Computed values

formula & symmetry & case & method & remark & result \\
\hline
Ba₃Ti₂O₆ & I4/mmm, tetragonal & - & vdW-DF2 & - & electronic DOS in a window of about ±0.4 eV centered on the Fermi energy 0.470 states/eV per atom \\
VW₅Mo₆ & Immm, orthorhombic & - & r²SCAN & - & electronic DOS in a window of about ±0.4 eV centered on the Fermi energy 0.461 states/eV per atom \\
NbSe2 & P63/mmc & W substituting for Nb (site 1 of 2), 25% W & GFN1-xTB (tight binding) & - & electronic DOS in a window of about ±0.4 eV centered on the Fermi energy 0.854 states/eV per atom \\
Hf₄Ni₃Cu & Pm, monoclinic & - & r2SCAN+rVV10 & - & electronic DOS in a window of about ±0.4 eV centered on the Fermi energy 0.630 states/eV per atom \\
MgYAu4Zn2 & R-3m & - & SCAN+rVV10 & - & electronic DOS in a window of about ±0.4 eV centered on the Fermi energy 0.344 states/eV per atom \\
VPt3 & Pm-3m & Ti substituting for V, 1 in 8 & GGA-PBEsol & - & electronic DOS in a window of about ±0.4 eV centered on the Fermi energy 0.985 states/eV per atom; spin polarisation near the Fermi level 65.11 %; M_tot per cell 9.024 μB; maximum site-projected spin moment 1.474 μB \\
ScCuGa₂ & P4/mmm, tetragonal & Nb atom occupying a Sc lattice site, 1 in 8 & GGA-PBEsol & - & electronic DOS in a window of about ±0.4 eV centered on the Fermi energy 0.458 states/eV per atom \\
tetrataenite (NiFe) & - & Cd atom occupying a Fe lattice site, 1 in 16 & r²SCAN & - & electronic DOS in a window of about ±0.4 eV centered on the Fermi energy 0.584 states/eV per atom; spin polarisation near the Fermi level -55.49 %; M_tot per cell 52.54 μB; maximum site-projected spin moment 2.916 μB \\
MgZr₂Pd₉ & P4/mmm, tetragonal & neutral Zr-on-Pd antisite defect (site 3 of 4), 24-atom cell & LDA & - & electronic DOS in a window of about ±0.4 eV centered on the Fermi energy 0.461 states/eV per atom \\
Sc₂AlSi₂ & C2/m, monoclinic & - & r²SCAN & - & electronic DOS in a window of about ±0.4 eV centered on the Fermi energy 0.438 states/eV per atom \\
Ti₄Pd & I4/mmm, tetragonal & Ta atom occupying a Ti lattice site (next to 1 Pd and 13 Ti), 1 in 20 & GGA-PBEsol & - & electronic DOS in a window of about ±0.4 eV centered on the Fermi energy 1.255 states/eV per atom \\
CrMnPd₆ & P4/mmm, tetragonal & Mo atom occupying a Mn lattice site, 1 in 4 & GGA-PBEsol & - & electronic DOS in a window of about ±0.4 eV centered on the Fermi energy 1.041 states/eV per atom; spin polarisation near the Fermi level 43.01 %; M_tot per cell 23.26 μB; maximum site-projected spin moment 3.917 μB \\
Cs₄O₅At & I4, tetragonal & - & MS-PBEl & doubtful: the average over energy may be far from the value at the Fermi level itself, and can even change the other way & electronic DOS in a window of about ±0.4 eV centered on the Fermi energy 0.274 states/eV per atom \\
WRu₃Si₂ & P4/mmm, tetragonal & - & r²SCAN & - & electronic DOS in a window of about ±0.4 eV centered on the Fermi energy 0.397 states/eV per atom \\
Co₅Ge₃ & Cmmm, orthorhombic & neutral Ge-on-Co antisite defect (next to 7 Co and 6 Ge), 32-atom cell & GGA-PBEsol & - & electronic DOS in a window of about ±0.4 eV centered on the Fermi energy 0.769 states/eV per atom; spin polarisation near the Fermi level -0.93 %; maximum site-projected spin moment 0.080 μB \\
Zr₂NbSe₆ & - & As atom occupying a Se lattice site (next to 1 Nb and 2 Zr) in a sheet, 1 in 18 & HSEsol & doubtful & electronic DOS in a window of about ±0.4 eV centered on the Fermi energy 0.274 states/eV per atom \\
In₂GaP₂As & P3̄m1, trigonal & - & r2SCAN+rVV10 & - & electronic DOS in a window of about ±0.4 eV centered on the Fermi energy 0.424 states/eV per atom \\
FeRhNi₆ & P6̄m2, hexagonal & - & GGA-PBEsol & - & electronic DOS in a window of about ±0.4 eV centered on the Fermi energy 1.194 states/eV per atom; spin polarisation near the Fermi level -51.81 %; maximum site-projected spin moment 2.941 μB \\
AgGa₄Al₃ & P1̄, triclinic & neutral vacant Al site (10-fold site), 32-atom cell & MS1 & - & electronic DOS in a window of about ±0.4 eV centered on the Fermi energy 0.371 states/eV per atom \\
SrPdNiZn & R3m, rhombohedral & - & GGA-PBEsol & - & electronic DOS in a window of about ±0.4 eV centered on the Fermi energy 0.513 states/eV per atom \\
Ca₂Ir₃Si & R3̄m, rhombohedral & - & GGA-PBEsol & - & electronic DOS in a window of about ±0.4 eV centered on the Fermi energy 0.671 states/eV per atom \\
UFeSi & Pnma, orthorhombic & Zr atom occupying a U lattice site, 25% Zr & PBEsol+SOC & doubtful & electronic DOS in a window of about ±0.4 eV centered on the Fermi energy 1.424 states/eV per atom; M_tot per cell 0.265 μB; maximum site-projected spin moment 0.156 μB; largest single-atom μ_orb (magnitude) 0.124 μB \\
LaY₂Fe₄Ni₅ & C2, monoclinic & - & BEEF-vdW & doubtful: the average over energy may be far from the value at the Fermi level itself, and can even change the other way & electronic DOS in a window of about ±0.4 eV centered on the Fermi energy 0.995 states/eV per atom \\
purple plague (AuAl₂) & Fm3̄m, cubic & Cd atom occupying an Au lattice site, 1 in 8 & GGA-PBEsol & - & electronic DOS in a window of about ±0.4 eV centered on the Fermi energy 0.277 states/eV per atom \\